DFT results

the acid dissociation [Mg(H2PO4)(H2O)5]⁺ ⇌ [Mg(HPO4)(H2O)5] + H⁺ in water (ligand, in any protonation state: phosphate) was studied in ωB97M-V/SMD//B3LYP-D4 with no outer waters and a literature proton hydration energy (remark: this method missed its lab check; the method's mean absolute error on like measurements is 4.1 log units), where its pKa value at 25 °C equals 4.2 and its standard Gibbs free energy of reaction at 25 °C equals 24.0 kJ/mol.
Within GGA-PBEsol, the 180° domain boundary on (21-30) in wurtzite CuI (IDB* with kinks 2.5 u.c. apart, migration step = shift of the existing kinks, -3% biaxial strain ⊥ c) (remark: not checked against measurements) is found to have a ΔP (across the wall) of 58.6 μC cm⁻².
the gas-phase reaction Al(CH3CH(CH2)CH3)2Br → AlH(CH3CH(CH2)CH3)Br + CH3C(CH2)CH3 was studied in CCSD(T)//PBE0-D3(BJ) (remark: the same calculation in ωB97M-V missed its lab check on main-group barriers), where its Eyring activation enthalpy at 298 K (single step) equals 114.6 kJ/mol.
Within rev-vdW-DF2, the reaction 3 Ir(EtCp)(cod)(g) + 5 SiH4(g) → Ir3Si5(s) + 3 cyclo[C(CHCH3)CHCHCHCH](g) + 6 C2H4(g) + 3 C2H2(g) + 5/2 H2(g) + 6 CH4(g) (cod: 1,5-cyclooctadiene) (remark: this method missed its lab check, putting depositions too far uphill) is found to have a reaction energy (electronic) of 0.49 eV, a Gibbs free energy of reaction at 200 °C and 1 bar partial pressure of each gas of -9.71 eV, a Gibbs free energy of reaction at 300 °C and 1 bar partial pressure of each gas of -11.79 eV and a Gibbs free energy of reaction at 400 °C and 1 bar partial pressure of each gas of -13.86 eV.
the gas-phase reaction Ta(CF3)Cl4 → Ta(CF3)Cl3 + Cl was studied in a collision-limit estimate on PBE0-D3(BJ) (remark: not checked against measurements), where its maximum possible log10 k∞ at 200 °C, k∞ in s⁻¹ equals -22.4, its maximum possible log10 k∞ at 300 °C, k∞ in s⁻¹ equals -15.5 and its maximum possible log10 k∞ at 400 °C, k∞ in s⁻¹ equals -10.7.
Within transition-state theory on ωB97M-V//r²SCAN+rVV10, the reaction Cl* + H* → HCl(g) (recombinative desorption; both atoms leave one Ge atom) with both atoms from the first of two neighbouring top atoms that aren't dimerised (GeH-Cl and GeH-H) on otherwise H-covered Si(001)-2×1, with its top three layers of Ge (A = 2.36 nm² per surface cell) (remark: r2SCAN+rVV10 missed its lab check on barriers) is found to have a log10 of the rate constant in s⁻¹ at 400 °C of -1.7, a log10 of the rate constant in s⁻¹ at 600 °C of 1.9, a log10 of the rate constant in s⁻¹ at 800 °C of 4.1 and a log10 of the rate constant in s⁻¹ at 1000 °C of 5.7.
Within r²SCAN with half a core hole, an O atom (of a hydroxyl; neighbours Ga at 1.91 Å (which has 4 O), Zn at 1.92 Å (4 O); H at 0.988 Å; 0.99 Å from the defect) at interstitial H (charge +1; as a hydroxyl; nearest metals Zn at 2.2 Å, Ga at 2.5 Å, Ga at 2.8 Å, Zn at 2.8 Å and In at 3.0 Å) in a-In–Ga–Zn–O with cation ratio In:Ga:Zn = 3:1:2 (broadened by 1 eV, energy scale aligned to the experimental peak of ZnO) (remark: not checked against measurements; a learned potential made the glass) is found to have an O K-edge absorption cross section at the 1st of 2 peaks of 1.56 Mb and an absolute height of the 2nd of 2 peaks in the oxygen K-edge absorption spectrum of 0.63 Mb.
Within one-shot HSE06 on r²SCAN+rVV10 orbitals and geometries, a substrate-free Hf0.5Zr0.5O2 film 7 cation layers thick, cut parallel to the (100) plane of the tetragonal P42/nmc crystal (indices in the a, b, c = 3.6, 3.6, 5.2 Å setting, Hf/Zr alternating plane by plane, adsorbate-free) (remark: not checked against measurements) is found to have an energy of the parent bulk crystal relative to the bulk monoclinic (P21/c) phase of 125.5 meV per cation.
Within HSE, V_O defect in the interface region of a-HfO2 on a-InGa3Zn2O8 (0.7 Å into the amorphous InGa3Zn2O8 from interface 2, total charge +2, reaction: H in the O vacancy + H on a nearby anion → the vacancy + H2) (remark: one path at one site in one model; not checked against measurements) is found to have a reverse activation energy of 0.17 eV.
Within optB88-vdW//rev-vdW-DF2, the reaction CH3O* → HCHO* + H* on Ir(111) (remark: the same calculation in rev-vdW-DF2 missed its lab check) is found to have a transition-state energy relative to the adsorbed reactant of 0.33 eV.
Within HSE, a vacancy of N next to a vacancy of Si in Si2N2O [Cmc21] (charge 0, spin 1/2, about C1 symmetry, nucleus: O with 2 Si at 1.66 Å, 3.0 Å from the atom with the most spin) is found to have a Np↑ − Np↓ in the atom's PAW sphere of 0.007 electrons.
O2 adsorbed on a free monolayer of MoS2 (coverage 0.72 per nm², intact) was studied in ωB97M-V//r²SCAN+rVV10 (remark: not checked against measurements), where its adsorption energy, defined as E(adsorbate/surface) − E(surface) − E(free adsorbate) equals -0.11 eV.
LiMgPdSb (lithium magnesium palladium antimonide) [F-43m, cubic] was studied in PBEsol + Boltzmann transport with electron-phonon scattering (remark: the same calculation in r2SCAN missed its lab check on Hall coefficients for a constant mean free path; the lattice has imaginary phonons at 295 K in one or more functionals), where its ordinary low-field Hall coefficient RH at 295 K (negative for electrons) equals 19.0 ×10⁻¹⁰ m³/C and its phonon-limited μH(295 K) equals 41 cm² V⁻¹ s⁻¹.
Within RPBE-D3//r²SCAN+rVV10, 1,3-dimethylimidazol-2-ylidene adsorbed on 4H-SiC(0001), with one OH on each top Si atom (adsorbed as the whole molecule, 1.02 per square nanometre) (remark: not checked against measurements; an idealized termination; at best metastable, as a reacted form is lower in r2SCAN+rVV10) is found to have an adsorption energy, defined as E(adsorbate/surface) − E(surface) − E(free adsorbate) of -0.65 eV.
Within optB88-vdW//r²SCAN+rVV10, the reaction HfCl4 → HfCl3* + Cl* at a full inhibitor layer of methanesulfonic acid (bound by MeSO3H → CH3SO3* + ½ H2; 6.1 per nm²), less one molecule per cell, on clean tungsten (110) surface (A = 1.48 nm² per cell) (remark: not checked against measurements; the inhibitors move aside, over an unknown barrier) is found to have an adsorbed-product state energy with respect to the isolated reactants of -1.36 eV.
Within B2GP-PLYP-D3(BJ)//ωB97X-D3(BJ), gaseous MoCl3(NEt2) (name: trichloro(diethylamido)molybdenum) (remark: not checked against measurements) is found to have an E(neutral) − E(anion) with both at the neutral equilibrium geometry of 1.21 eV, an adiabatic electron affinity of 1.97 eV and a vertical photodetachment energy of the anion of 2.88 eV.
HCN adsorbed on CN-precovered Rh(111) with 2.0 CN per nm² (in-plane cell area 1.01 nm²) was studied in r²SCAN+rVV10//rev-vdW-DF2 (remark: the same calculation in rev-vdW-DF2 missed its lab check on clean surfaces; the slab's lower magnetic state isn't used), where its energy of adsorption (negative = exothermic) equals -1.70 eV and its coverage-induced change in adsorption energy from the clean surface (positive if weaker) equals 0.09 eV.
gaseous IrOI (name: iodooxoiridium) was studied in ωB97M-V//ωB97X-D3(BJ) (remark: not checked against measurements; a ground state's spin is unsure; spin-contaminated), where its vertical IP equals 9.46 eV, its adiabatic ionization energy equals 9.36 eV and its adiabatic electron affinity equals 2.78 eV.
Within r²SCAN+rVV10, one triplet O2 molecule in a-SiC:H with 42 at.% H (modeled as Si40C44H60) (at one supercell's bottleneck, with a closest O–H contact of 2.06 Å and its centre 1.3 Å from the nearest atom of the empty host) (remark: not checked against measurements; the glass is a bond-switching model; the search can miss sites where the gas takes an electron or reacts) is found to have an activation energy for permeation, from the gas phase to the top of the easiest path through the glass of 0.75 eV, an energy barrier for diffusion along the easiest path through the glass (highest point minus lowest-energy site) of 1.01 eV and a zero-point energy correction to the permeation barrier of 0.04 eV.
Within HSE06 + one-dimensional multiphonon theory, the Fe interstitial (Fe_i) in silicon (total magnetic moment 3 μB for q = +1 and 2 μB for q = 0) (remark: this level is far from its measurements; other routes probably dominate; such values missed their lab check badly, and real capture can be far faster) is found to have an electron capture cross section by direct multiphonon emission at room temperature for the defect in charge state +1 of 1.1e-16 cm², an electron capture cross section by direct multiphonon emission at 150 K for the defect in charge state +1 of 2.6e-17 cm², an electron capture cross section by direct multiphonon emission at 450 K for the defect in charge state +1 of 3.3e-16 cm², an electron capture coefficient Cn at room temperature by direct multiphonon capture, initial charge state +1 of 2.4e-09 cm³/s and an activation energy of the electron capture cross-section near 300 K, charge state +1 of 0.07 eV.
polar orthorhombic (Pca21) Hf0.5Zr0.5O2 with Si on 3.12% of the cation sites (stress-free, one quasi-random Zr16Hf15SiO64 cell, uniform polarization reversal with oxygen crossing the cation planes, through Pbcm) was studied in GGA-PBEsol (remark: not checked against measurements), where its ferroelectric switching barrier equals 158.1 meV per formula unit, its total energy change on polarization reversal with the dopant configuration frozen equals -0.1 meV per formula unit and its c-axis spontaneous polarization, half the polarization change on switching equals 71.3 μC cm⁻².
One N2 molecule in amorphous-phase HfSiO4 (bottleneck geometry for a single cell: centre to nearest atom of the empty glass 1.96 Å, ring composition 4 Hf, 2 Si and 6 O, shortest guest–glass separation N···O 2.51 Å) was studied in transition-state theory on r²SCAN+rVV10 (remark: not checked against measurements; a learned potential made the glass; uncertain by an order of magnitude or more; a real film may be far more permeable), where its log10 permeability coefficient (mol m⁻¹ s⁻¹ Pa⁻¹) for that cell at 25 °C, dilute gas equals -37.0, its log10 permeability coefficient (mol m⁻¹ s⁻¹ Pa⁻¹) for that cell at 200 °C, dilute gas equals -29.0, its log10 permeability coefficient (mol m⁻¹ s⁻¹ Pa⁻¹) for that cell at 400 °C, dilute gas equals -24.9 and its log10 permeability coefficient (mol m⁻¹ s⁻¹ Pa⁻¹) for that cell at 900 °C, dilute gas equals -20.6.
An O atom (bonded to 2 In, 1 Ga and 1 Zn; 3.94 Å from the defect) at interstitial H (charge -1; as a hydroxyl; nearest metals Zn at 2.5 Å, In at 2.7 Å, Ga at 2.9 Å, In at 3.0 Å and In at 3.0 Å) in a-InGaZnO4 obtained at a quenching rate of 270 K ps⁻¹ was studied in HSE06 on r²SCAN geometries (remark: such values missed their lab check; a learned potential made the glass; it may ionize in a larger cell; metals trap two of the electrons, and in HSE06 such forms are almost never as stable as charge +1), where its ¹⁷O quadrupolar coupling constant C_Q equals 3.16 MHz.
Within rev-vdW-DF2, the dissociation of adsorbed CH3CH2CHC into adsorbed CH3CHCHC and H on Co(0001) (remark: not checked against measurements) is found to have a reaction energy with each species adsorbed separately of 0.00 eV.
Within r²SCAN with HSE06 band edges, the C interstitial (C_i) in ferroelectric lithium tantalate [R3c, rhombohedral] (remark: a lower state may be missing; the host's gap is unsure) is found to have a (1−/2−) charge transition level above the VBM of 4.44 eV and a (1−/2−) charge transition level below the CBM of 1.00 eV.
Within rev-vdW-DF2, the band of the O-H stretch of weakly hydrogen-bonded OH bonded to Si (one mode per cell) at the reacting site after the step O-H* + GaMe3 → O-GaMe2* + CH4 on α-cristobalite SiO2(101) with 4.9 single silanols per nm² (1.6 nm² cell) (remark: not checked against measurements; the product may have lower forms) is found to have an infrared intensity per cell for polarization perpendicular to the surface of 8.9 km/mol.
P replacing N (P_N) in gallium(III) nitride (charge +1, spin 1/2, about C1 symmetry, nucleus: Ga with 3 N at 1.92 to 1.93 Å and 1 P at 2.23 Å, 2.23 Å from the atom with the most spin) was studied in PBEsol on HSE06 geometries, where its ⁶⁹Ga quadrupole coupling constant equals 7.63 MHz and its spin-up minus spin-down electron count in the atom's Voronoi cell equals 0.004 electrons.
A Si atom (bonded to H and 3 N, and to N of the surface) of intact adsorbed SiH(NMe2)3 on pristine TiN (100) facet (areal coverage of 0.86 per square nanometer) was studied in r²SCAN ΔSCF on r²SCAN+rVV10 geometries (remark: its lab check passed, but had no case like this; the hole is probably overscreened in this small cell), where its Si 2p3/2 core-level binding energy relative to EF (calibrated against one experimental peak) equals 102.33 eV.
A substitutional Ta dopant (Ta_Ge) in germanium (total magnetic moment 1 μB for q = 0 and 2 μB for q = -1) was studied in HSE, where its total mass-weighted distortion ΔQ (0/-1) equals 1.04 amu^½ Å and its peak atomic displacement for the 0/-1 charge-state pair equals 0.03 Å.
Within optB86b-vdW on r²SCAN geometries, W diffusion via vacancies in niobium(IV) carbide [Fm-3m, cubic] (at a Nb lattice site with a paired Nb vacancy, rich limits bounded by the pure elements or by spontaneously forming vacancies, no competing compounds included) (remark: the same calculation in r2SCAN missed its lab check; diffusion in real samples may be far faster) is found to have a diffusion activation energy at the equilibrium vacancy concentration under Nb-rich conditions of 8.13 eV and a diffusion activation energy at the equilibrium vacancy concentration under C-rich conditions of 8.01 eV.
Within ωB97M-V//PBE0-D3(BJ), the gas-phase reaction Ti(NHEt)(NMe2)3 → TiH(NMe2)3 + HN=CHMe (remark: not checked against measurements) is found to have a heat of reaction at 298 K (ΔH, negative if exothermic) of 173.7 kJ/mol, a free energy change ΔG for the reaction at 298 K, 1 bar of 126 kJ/mol, a free energy change ΔG for the reaction at 500 K, 1 bar of 91 kJ/mol and a free energy change ΔG for the reaction at 700 K, 1 bar of 55 kJ/mol.
Hf0.5Zr0.5O2 (polar orthorhombic Pca2₁) doped with Ca on 3.12% of the cation sublattice and charge-balanced by vacancies on 1.56% of O sites ((001) layer biaxially strained by -2%, one Zr16Hf15CaO63 quasirandom cell, no configurational averaging) was studied in r²SCAN (remark: not checked against measurements), where its unit-cell edge length a equals 5.164 Å, its lattice constant b equals 4.954 Å and its c-axis lattice constant equals 5.166 Å.